Calculated properties

When the reaction NH3* → NH2* + H* on Ir(211) precovered with 1.6 hfac per nm² (1.82 nm² cell, hfac: hexafluoroacetylacetonate) is calculated with rev-vdW-DF2 (remark: this method missed its lab check on clean surfaces' barriers), the E$_{a}$ from the adsorbed reactant is 1.15 eV and the transition-state energy relative to the separately adsorbed products is 1.45 eV.
When the reaction Ru(C6H6)(tmm)* → Ru(C6H6)* + tmm* on Ru(0001) precovered with 7.5 NH per nm² (1.59 nm² cell, tmm: trimethylenemethane) is calculated with rev-vdW-DF2 (remark: this method missed its lab check on clean surfaces' barriers; the layer has a lower arrangement that the search missed; the barrier may be too high, as the path starts above the reactants' lowest state), the E$_{a}$ from the adsorbed reactant is 2.13 eV and the transition-state energy relative to the gas-phase reactant is 1.24 eV.
When the elementary step CH$_{3}$CH$_{2}$OH* → CH$_{3}$CH$_{2}$O* + H* on CH$_{2}$CHCH$_{2}$-covered Mo(110) with 2.7 preadsorbed CH$_{2}$CHCH$_{2}$ per nm² (simulation cell of 1.12 nm² in the surface plane) is calculated with rev-vdW-DF2 (remark: this method missed its lab check on clean surfaces' barriers), the E$_{a}$ from the adsorbed reactant is 0.21 eV, the transition-state energy relative to the separately adsorbed products is 1.81 eV and the ΔE$_{TS}$ relative to the clean surface (gas-phase reference for both) is 0.23 eV.
We ran r2SCAN+rVV10//rev-vdW-DF2 on the elementary step RhF$_{6}$* → RhF$_{5}$* + F* on NH-covered Rh(111) with 6.0 preadsorbed NH per nm² (simulation cell of 1.01 nm² in the surface plane) (remark: the same calculation in rev-vdW-DF2 missed its lab check on clean surfaces' barriers; the energy of spin polarization is rev-vdW-DF2's; the layer rearranges into a higher form than its reference, and a lower one may exist; the slab's lower magnetic state isn't used) and found that its E$_{a}$ from the adsorbed reactant is 0.58 eV.